Q: What does r2SCAN+rVV10 give for the band of the N-H stretch of weakly hydrogen-bonded NH bonded to two Si (one mode per cell) at the reacting site before the step N-H* + SiMe3Cl → N-SiMe2Cl* + CH4 on β-Si3N4(0001) with 6.0 NH2/nm² and 6.0 NH/nm² (computational cell 1.5 nm² in area) (remark: such values missed their lab check in r2SCAN+rVV10; rough for a hydrogen-bonded group)?
A: The band position with Morse anharmonic correction is 3222 cm-1.

Task: estimate the r2SCAN+rVV10 result for the band of the O-H stretch of hydrogen-bonded OH bonded to two Hf (3 modes per cell) on hydroxylated monoclinic HfO2(-111), with 2.3 terminal OH and 2.3 bridging OH per nm² (1.3 nm² cell) (remark: such values missed their lab check in r2SCAN+rVV10; rough for a hydrogen-bonded group).
Answer: band position with Morse anharmonic correction 2811 cm-1

Task: estimate the r2SCAN+rVV10 result for the band of the O-H stretch of hydrogen-bonded OH bonded to Si (one mode per cell) at the reacting site after the step O-H* + O-SiMe2(NMe2)* → (O)2SiMe2* + HNMe2 (earlier: SiMe2(NMe2)2 binds at O-H and loses NMe2 as HNMe2) on amorphous SiO2 surface carrying 4.1 × 10¹⁴ OH/cm² (computational cell 1.5 nm² in area) (remark: such values missed their lab check in r2SCAN+rVV10; one small patch, and a learned potential made the glass; the product may have lower forms; rough for a hydrogen-bonded group).
Answer: band position with Morse anharmonic correction 3333 cm-1

Q: What does r2SCAN+rVV10 give for the band of the symmetric N-H stretch of weakly hydrogen-bonded NH2 bonded to Si (one mode per cell) at the reacting site after the step N-H* + SiMe3(NMe2) → N-SiMe3* + HNMe2 on fully passivated Si(100)-2×1 with one NH2 on each dimer atom along one side of the row and one H on each along the other (computational cell 1.2 nm² in area) (remark: the product may have lower forms; rough for a hydrogen-bonded group)?
A: The band position with Morse anharmonic correction is 3326 cm-1.

Task: estimate the r2SCAN+rVV10 result for the band of the N-H stretch of weakly hydrogen-bonded NH bonded to three Al (6 modes per cell) on AlN(10-10) with NH2 and H coadsorbed one per site on all first-layer Al and N atoms respectively (computational cell 0.9 nm² in area) (remark: rough for a hydrogen-bonded group).
Answer: band position with Morse anharmonic correction 3123 cm-1

Q: What does r2SCAN+rVV10 give for the band of the O-H stretch of hydrogen-bonded OH bonded to two Al (the 2nd highest in wavenumber of 3 such; 3 modes per cell) at the reacting site after the step O-H* + MoF6 → O-MoF5* + HF on (0001)-oriented α-Al2O3 with a hydroxylated surface (15.3 bridging OH sites/nm²) (computational cell 1.4 nm² in area) (remark: such values missed their lab check in r2SCAN+rVV10; the product may have lower forms; rough for a hydrogen-bonded group)?
A: The band position with Morse anharmonic correction is 3570 cm-1.